First-principles data

crystal  case  theory  remark  ΔE$_{ads}$, reactive, from the gas phase (exothermic < 0) [eV]
Ta(NtBu)(NEt2)3 adsorbed on amorphous HfO2 with 6.7 OH per nm²  coverage 0.42 per nm², reacted: TaC16H40N4 (with H from the surface, on O)  r²SCAN+rVV10  not checked against measurements; one small patch, and a learned potential made the glass; other products may be lower  -1.97
BH$_3$/α-cristobalite SiO$_2$(101), surface groups: 2.4 OSiMe3 nm⁻² + 2.4 OH nm⁻²  coverage 0.61 per nm², reacted: BCH6 (with CH3 from the surface, on Si)  r²SCAN+rVV10  not checked against measurements; one of several forms of this termination; counts from the monomer, though the vapour can be largely dimers; other products may be lower  -0.91
MoO2Cl2 adsorbed on bare W(110)  coverage 0.88 per nm², reacted: split into MoO2Cl (on W) and Cl (on W), 1 Mo-Cl bond opened  rev-vdW-DF2  the same calculation in r2SCAN+rVV10 missed its lab check; other products may be lower  -4.96
SiH$_4$ on rutile TiO$_2$(110) with a chlorinated surface of 2.6 terminal and 2.6 bridging Cl per nm²  coverage 0.87 per nm², reacted: split into SiH2Cl (with Cl from the surface, on O) and H2 (unbound), 2 Si-H bonds opened and 1 H-H bond formed  HSE06-D3//r²SCAN+rVV10  not checked against measurements; depends on the slab's thickness; other products may be lower  -1.31
AlH3(NEtMe2) adsorbed on bare Cu(111)  coverage 1.14 per nm², reacted: split into AlC4H13N (on Cu) and H (on Cu), 1 Al-H bond opened  vdW-DF2  the same calculation in r2SCAN+rVV10 missed its lab check; other products may be lower  -0.54
Co(0001) with adsorbed SiCl$_4$ and no other surface species or termination layer  coverage 1.19 per nm², reacted: split into SiCl2 (on Co) and 2 × Cl (on Co), 2 Si-Cl bonds opened  vdW-DF2  the same calculation in r2SCAN+rVV10 missed its lab check; other products may be lower  -1.43
hexafluorobutadiene adsorbed on Ru(0001), with a quarter layer of O in hcp hollows (2×2)  coverage 0.99 per nm², reacted: split into F (on Ru) and C4F5 (on O and Ru), 1 C-F bond opened  vdW-DF2  not checked against measurements; other products may be lower  -1.68
Ta(NtBu)(NEt2)3 adsorbed on amorphous Al2O3 with 7.2 OH per nm²  coverage 0.45 per nm², reacted: TaC16H41N4 (with H2 from the surface, on O)  r²SCAN+rVV10  not checked against measurements; one small patch, and a learned potential made the glass; the surface is metastable, as it has a lower form; other products may be lower  -2.18
SiH$_2$I$_2$ adsorbed on a bare Si$_{0.5}$Ge$_{0.5}$(100) slab, p(2×2), dimers buckled  coverage 0.82 per nm², reacted: split into SiH2I (on Ge and Si) and I (on Si), 1 I-Si bond opened  rev-vdW-DF2//r²SCAN+rVV10  the same calculation in r2SCAN+rVV10 missed its lab check; one random arrangement of the alloy; other products may be lower  -2.42
AsH3 adsorbed on bare cubic TaN(100), distorted  coverage 0.65 per nm², reacted: split into AsH2 (on Ta) and H (on Ta), 1 As-H bond opened  vdW-DF2  the same calculation in r2SCAN+rVV10 missed its lab check; the thin slab distorts; the surface is metastable, as it has a lower form; other products may be lower  -1.69
CF$_3$/Si(100) adsorption system, bare p(2×2) substrate with buckled dimers  coverage 0.85 per nm², reacted: split into CF2 (on Si) and F (on Si), 1 C-F bond opened  HSE06-D3//r²SCAN+rVV10  the same calculation in r2SCAN+rVV10 missed its lab check; other products may be lower  -3.87
SiMe3Cl adsorbed on bare GaN(10-10)  coverage 1.01 per nm², reacted: split into SiC2H6Cl (on Ga and N) and CH3 (on Ga), 1 Si-C bond opened  RPBE-D3//r²SCAN+rVV10  not checked against measurements; other products may be lower  -2.42
O/GaAs(110) (atomic adsorption, surface precovered with one OH per top Ga and one H per top As)  coverage 0.74 per nm², reacted: OH (with H from the surface, on As)  r²SCAN+rVV10  not checked against measurements; the surface is metastable, as it has a lower form; other products may be lower  -5.19
clean AlN(10$\bar{1}$0) with adsorbed SiH$_2$Cl$_2$  coverage 1.08 per nm², reacted: split into SiH2Cl (on Al and N) and Cl (on Al), 1 Si-Cl bond opened  rev-vdW-DF2//r²SCAN+rVV10  not checked against measurements; other products may be lower  -3.66
AsH$_3$/Ge(100) adsorption system, bare p(2×2) substrate with buckled dimers  coverage 0.78 per nm², reacted: split into AsH2 (on Ge) and H (on Ge), 1 As-H bond opened  RPBE-D3//r²SCAN+rVV10  the same calculation in r2SCAN+rVV10 missed its lab check; other products may be lower  -1.18
Hf(MeCp)2Me(OMe) adsorbed on bare RuO2(110)  coverage 0.85 per nm², reacted: its Hf on 1 O, rearranged, and in the adsorbate 4 Hf-C bonds opened and 1 C-C bond formed  rev-vdW-DF2  the same calculation in r2SCAN+rVV10 missed its lab check; other products may be lower  -3.06
acetylacetone (enol) adsorbed on Mo(110), with half a layer of O in threefold hollows (2×1)  coverage 0.89 per nm², reacted: split into C5H7O2 (on Mo) and H (on Mo), 1 O-H bond opened  r²SCAN+rVV10  not checked against measurements; other products may be lower  -2.79
hexafluoroacetylacetone (enol) adsorbed on bare Cu2O(111)  coverage 0.81 per nm², reacted: split into C5HO2F6 (on Cu) and H (on O), 1 O-H bond opened  ωB97M-V//r²SCAN+rVV10  not checked against measurements; other products may be lower  -2.17
TiN(111) with 1 ML NH on the next N sites and adsorbed F$_2$  coverage 1.08 per nm², reacted: split into 2 × F (on Ti), 1 F-F bond opened  vdW-DF2  not checked against measurements; an idealized termination  -7.62
SiMe3Cl adsorbed on bare bixbyite In2O3(111)  coverage 0.56 per nm², reacted: split into SiC3H9 (on O) and Cl (on In), 1 Si-Cl bond opened  RPBE-D3//r²SCAN+rVV10  not checked against measurements; other products may be lower  -2.42
H$_2$S adsorbed on a bare CoSi$_2$(111) slab with a Si-Co-Si surface trilayer  coverage 0.91 per nm², reacted: split into SH (on Co and Si) and H (on Co), 1 S-H bond opened  vdW-DF2  not checked against measurements; other products may be lower  -0.95
HCOOH adsorbate on a clean bixbyite Y$_2$O$_3$(111) slab  coverage 0.52 per nm², reacted: split into CHO2 (on Y) and H (on O), 1 O-H bond opened  r²SCAN+rVV10  other products may be lower  -3.45
Ir(111) with adsorbed COS and no other surface species or termination layer  coverage 0.98 per nm², reacted: split into CO (on Ir) and S (on Ir), 1 S-C bond opened  vdW-DF2  the same calculation in r2SCAN+rVV10 missed its lab check; other products may be lower  -2.94
F2 adsorbed on bare C54-TiSi2(001)  coverage 0.64 per nm², reacted: split into 2 × F (on Ti), 1 F-F bond opened  r²SCAN+rVV10  not checked against measurements; the thin slab distorts; the surface is metastable, as it has a lower form  -9.69